First-principles data

1. Mg2Zn3Al2 (No. 12): r2SCAN+D4 computed band gap Eg 0.00 eV
2. MgGaVS3Se (No. 8): PBEsol+DMFT computed band gap Eg 0.88 eV
3. cesium uranate(100) (No. 139), 8.7 Å film: HSEsol computed band gap Eg 3.38 eV
4. MgAg2GeO4(100) (No. 82), 12.5 Å film: HSE12s computed band gap Eg 1.97 eV
5. Ni2Rh2Pd (Immm): HSE06 (remark: doubtful: the cell isn't fully relaxed) computed band gap Eg 0.00 eV
6. SrMg2Ag(001) (No. 63), 4.2 Å film: HSE06 computed band gap Eg 0.00 eV
7. Sc3Ru2Ir (No. 164): r2SCAN computed band gap Eg 0.00 eV
8. Ru2CuAl3(100) (No. 129), 8.5 Å film: HSE12s computed band gap Eg 0.00 eV
9. MgSc3Ru2(110) (No. 123), 6.8 Å film: optPBE-vdW computed band gap Eg 0.00 eV
10. K2Ag2GeSe4(010) (No. 70), 10.2 Å film: HSE06 computed band gap Eg 2.38 eV; vs expt.: bulk K2Ag2GeSe4 (orthorhombic): band gap = 2.0 eV
11. PtIn4 (No. 125): WC computed band gap Eg 0.00 eV
12. PtAg5, (10-10) slab, about 13 Å thick ({11-20} on the underlying hexagonal axes), with Cu for the outermost Ag: HISS computed band gap Eg 0.00 eV